| Crystal | Space group | System | expt. | Functional | Remark | Result |
|---|---|---|---|---|---|---|
| Sn5SeTe4 | R-3m | - | - | PET-OMat-S (machine-learned potential) | without LO-TO splitting | highest zone-center phonon frequency 146 cm⁻¹ |
| LaNiBN | No. 129 | - | a = 3.725 Å (tetragonal) | GGA-PBEsol | - | lattice constant a 3.705 Å; lattice constant c 7.369 Å; density 7.303 g/cm³; mean distance to the nearest neighbour 1.880 Å; shortest distance between two atoms 1.448 Å |
| Sn14GeC | No. 216 | - | - | PET-OMAD-S (machine-learned potential) | - | formation energy 0.20 eV per atom |
| Hf3N2 | R3m | (11-20) surface, 6.4 Å film | - | GGA-PBE | - | density of states within about 0.2 eV of the Fermi level 0.772 states/eV per atom |
| HfTiO4 | No. 26 | (110) facet, 3.6 Å film | - | GGA-PBEsol | - | mean distance to the nearest neighbour 1.868 Å; distance between the film's outermost nuclei 2.510 Å; shortest distance between two atoms 1.829 Å |
| PtPd2Ni3Si3 | No. 38 | - | - | GGA-PBEsol | - | density of states within about 0.2 eV of the Fermi level 0.250 states/eV per atom |
| SnSiO4 | I41/a | - | - | GGA-PBE | - | volume 10.1 Å³ per atom |
| Ta2O5 | No. 55 | - | Ta2O5 (phase not stated): band gap = 4.0 eV | r2SCAN+rVV10 | - | calculated band gap 3.37 eV |
| Cu4Zn | No. 87 | (110) facet, 8.2 Å film | - | revPBE | doubtful: it includes the strain energy of another functional's geometry | surface energy 1.80 J/m² |
| NbMoSe4 | No. 51 | - | - | rSCAN | doubtful | density of states within about 0.4 eV of the Fermi level 0.475 states/eV per atom |
| ZnAl2O4 spinel | - | neutral O vacancy defect (VO), 28-atom cell, from the pure elements | - | DFT-LDA | doubtful: it includes the strain energy of another functional's geometry | formation energy 6.50 eV |
| Sr2ZrTiO6 | I4/m | (100) surface, 11.2 Å film | - | GGA-PBEsol | - | electron affinity 3.15 eV |
| KZnBi | No. 129 | neutral Zn-on-Bi antisite (ZnBi), 24-atom cell, from the pure elements | - | r²SCAN | doubtful | formation energy 1.49 eV |
| InBP2 | No. 160 | - | - | r²SCAN | doubtful: it includes the strain energy of another functional's geometry | formation energy 0.07 eV per atom |
| CdZnTe2 | - | (11-20) film, about 9 Å thick ({110} on the underlying cubic axes), with Se for the outermost Te | - | GGA-PBE | - | electron affinity 3.87 eV |
| Sn3Si5 | No. 215 | - | - | GGA-PBE | - | shear modulus (Hill average) 41.29 GPa; Young's modulus (Hill average) 101.3 GPa; highest zone-centre vibration of the computed cell 410.9 cm⁻¹; energy of mixing from Si and Sn in the Fd-3m structure 147.5 meV/atom; Poisson's ratio (Hill average) 0.226; Vickers hardness (empirical estimate) 6.235 GPa |
| phenacite-type Ge3N4 | - | (0001) facet, 7.7 Å film | - | PBE+D3(BJ) | - | electron affinity 5.05 eV |
| HfZr2SnO8 | No. 82 | - | - | r²SCAN | doubtful: it includes the strain energy of another functional's geometry | energy of mixing from HfZrO4 and ZrSnO4 in the I41/a structure -1.001 meV/atom |
| PdNiSeTe | No. 156 | (11-20) facet, 4.0 Å film | - | GGA-PBE | - | surface energy 0.28 J/m² |
| Al3As2Sb | No. 44 | (010) facet, 12.5 Å film | - | PET-OMAD-S (machine-learned potential) | - | surface energy 0.79 J/m² |
| Ru | - | (10-10) film, about 12 Å thick | - | GGA-PBEsol | - | lattice constant a 2.688 Å; lattice constant b 4.249 Å; mean distance to the nearest neighbour 2.609 Å; height between the outermost atoms 9.889 Å |
| GeSiC | Imm2 | (010) surface, 5.1 Å film | - | PET-OMat-S (machine-learned potential) | - | surface energy 1.52 J/m² |
| BaSrHf2O6 | No. 65 | - | - | GGA-PBE | - | hole mass (harmonic mean over directions) 1.304 m_e; shear modulus (Hill average) 94.83 GPa; Young's modulus (Hill average) 234.9 GPa; highest zone-centre vibration of the computed cell 763.0 cm⁻¹; Poisson's ratio (Hill average) 0.238; longitudinal speed of sound in a polycrystal 5.968 km/s |
| ZrTiSi4 | F222 | As substituting for Si (next to 9 Si, 2 Ti and 3 Zr), 25% As | - | GGA-PBEsol | - | density of states within about 0.4 eV of the Fermi level 0.331 states/eV per atom |
| Ta3GeSi5 | No. 5 | (001) facet, 13.3 Å film | - | GGA-PBE | - | work function 4.25 eV |
| NaBaP | No. 189 | (10-10) facet, 13.6 Å film | - | r²SCAN | - | surface energy 0.64 J/m² |
| MgP2SnS6 | - | Si-for-P substitution (SiP) in a sheet, 1 in 6 | - | GGA-PBEsol | - | work function 5.55 eV |
| Nb2S3Se | P3m1 | Ta substituting for Nb (next to 6 S), 1 in 8 | - | optB88-vdW | doubtful | density of states within about 0.4 eV of the Fermi level 0.671 states/eV per atom |
| GeSi3C3Sn | No. 156 | neutral C vacancy defect (VC) (next to 1 Si), 32-atom cell | - | GGA-PBE | - | largest shift of a host atom 0.339 Å |
| Ga4AsPSb2 | Pm | neutral P interstitial, 32-atom cell | - | GGA-PBE | - | net spin moment of the cell 0.927 μB; largest spin moment on one atom 0.161 μB |
| HfTiSi2 | No. 26 | (010) facet, 10.3 Å film | - | GGA-PBE | - | work function 3.93 eV |
| MgZnO2 | R-3m | (11-20) surface, 9.0 Å film | - | HSE06@PBE | - | ionization potential 6.25 eV |